First-principles data

ordered Hg0.2Zn0.8S0.6Te0.4(11-20) slab (space group R3m, #160), 8.1 Å film by OFR2 -> E_vac − E_CBM 3.95 eV
Ta6W5Al (space group Immm, #71) by DFT (r2SCAN) -> a 4.549 Å, b-axis length 6.457 Å, cell parameter along the c axis 13.73 Å, crystallographic density Dx 16.73 g/cm³, nearest-neighbor distance averaged over all atoms 2.774 Å, minimum nearest-neighbour distance 2.761 Å
Ca3CuN2O(110) slab (space group P4/mmm, #123), 9.8 Å film by r²SCAN+rVV10 -> N(E) within ~0.2 eV of EF 0.594 states/eV per atom
Ta4SiSe8 (space group F-43m), (001) surface, 10.3 Å film by DFT (r2SCAN) -> E_vac − E_CBM 4.17 eV
Mo4C3Si (space group Pmm2, #25), neutral Si antisite on the C site (site 3 of 3), 32-atom cell, from the pure elements by hybrid DFT (HSE06) (remark: doubtful: it includes the strain energy of another functional's geometry) -> defect formation enthalpy ΔHf 0.13 eV
PtAl3 (space group Pnma, #62) by hybrid DFT (HSE06) -> computed band gap 0.00 eV
MgPtPd4(010) slab (space group Cmmm, #65), 17.4 Å film by hybrid DFT (HSE06) -> electron work function 4.87 eV
Hf2InTe4 (space group P2/m, #10) by r²SCAN+SOC -> N(E) within ~0.4 eV of EF 0.434 states/eV per atom
SrRh2Zn, film, in (11-20) orientation,, about 11 Å thick (on the ordered crystal's own axes), with Co for the outermost Rh by DFT (LDA) -> N(E) within ~0.2 eV of EF 1.085 states/eV per atom, spin polarization ratio near the Fermi energy -57.54 %, maximum atom-resolved spin moment 1.552 μB
monoclinic Pt3Si, Bi incorporated on the Si sublattice, 1 in 8 by SCAN+rVV10 -> N(E) within ~0.4 eV of EF 0.356 states/eV per atom
Y2SnN (space group R-3m), (11-20) surface, 5.2 Å film by DFT (PBEsol) -> N(E) within ~0.2 eV of EF 0.949 states/eV per atom
Nb3WMo4 (space group P4/mmm), V substituting for W, 1 in 4 by hybrid DFT (HSE06) -> N(E) within ~0.4 eV of EF 0.494 states/eV per atom
MgPt6Pd (space group Fm-3m, #225), Al incorporated on the Mg sublattice, 1 in 4 by hybrid DFT (HSE06) -> N(E) within ~0.4 eV of EF 0.733 states/eV per atom
Mg2Y3In (space group P4/mmm) by PET-OMAD-S (machine-learned potential) -> bulk modulus K 46 GPa
MgAg2GeS4(100) slab (space group I-4, #82), 11.3 Å film by vdW-DF3-opt2 -> ionisation energy 6.24 eV
Mg2ZnS2Se(100) slab (space group Cmc21, #36), 17.9 Å film by HISS -> ionisation energy 6.96 eV
ScMoC2, film, in (11-20) orientation,, about 8 Å thick (on the ordered crystal's own axes), with Y for the outermost Sc by DFT (r2SCAN) -> N(E) within ~0.2 eV of EF 0.299 states/eV per atom, spin polarization ratio near the Fermi energy 24.46 %, maximum atom-resolved spin moment 0.513 μB
MnRhTe, film, in (110) orientation,, about 11 Å thick (on the ordered crystal's own axes) by DFT (r2SCAN) -> net magnetic moment μ 1.36 Bohr magnetons per atom
Pt5InBi (space group P4/mmm, #123), neutral In vacancy, 28-atom cell, from the pure elements by PET-MAD-S 1.6 (machine-learned potential) -> defect formation enthalpy ΔHf 2.73 eV
Zn3GaAlN4 (space group Cc, #9) by DFT (r2SCAN) -> heat of formation -0.42 eV per atom
Ti2Pt2CoCu3 (space group Pm, #6) by EAM (force field) -> GH 36.73 GPa, Young's modulus (Voigt–Reuss–Hill average) 101.9 GPa, maximum zone-centre vibrational frequency of the computational cell 294.0 1/cm, TiPtCu2–TiPtCo2 mixing energy (P21/m endmembers as reference) -3.019 meV atom⁻¹, Hill-averaged Poisson ratio 0.387, longitudinal wave speed cL in a polycrystal 4.193 km/s
TiPtAu (space group I4mm) by PET-MAD-S 1.6 (machine-learned potential) (remark: without LO-TO splitting) -> ω_max(Γ) 212 1/cm
NbMo3S3Se5 (space group Cm, #8), Te incorporated on the Se sublattice (site 3 of 5), 1 in 10 by HSE06+D3(BJ) -> substitution energy 0.66 eV
SrNbIr2Al (space group I-4m2), W substituting for Nb, 1 in 5 by PET-OMAD-S (machine-learned potential) -> substitution energy 1.01 eV
TaAlB (space group C2/c, #15), Cl incorporated on the B sublattice, 1 in 10 by hybrid DFT (HSE06) -> N(E) within ~0.4 eV of EF 0.245 states/eV per atom
PtPdSi4(11-20) slab (space group R-3m, #166), 6.1 Å film by DFT (PBEsol) -> electron work function 5.05 eV
ordered Ba0.75Sr0.25CdSbBr (space group Pm, #6) by DFT (r2SCAN) (remark: doubtful: it includes the strain energy of another functional's geometry) -> heat of formation -1.37 eV per atom
Y2FeC2 (space group C2/m, #12) by DFT (r2SCAN) (remark: doubtful) -> heat of formation -0.37 eV per atom
PdGaO2(11-20) slab (space group R-3m, #166), 8.8 Å film by hybrid DFT (HSE06) -> N(E) within ~0.2 eV of EF 0.222 states/eV per atom
PtCuAl(110) slab (space group F-43m, #216), 10.2 Å film by DFT (PBEsol) -> electron work function 4.58 eV
Sc4AlInSi4 (space group P4/m) by DFT (r2SCAN) -> heat of formation -0.70 eV per atom
Zr5P2S4 (space group R-3m) by rVV10 -> N(E) within ~0.4 eV of EF 0.387 states/eV per atom